First-principles data

NbPb2ScO6 [Amm2], -1.5% biaxial strain in the (001) plane, other dimensions held by PET-OMAD-S (machine-learned potential) => strain energy per atom 5.690 meV atom⁻¹, mean in-plane stress (negative in compression) -4.627 GPa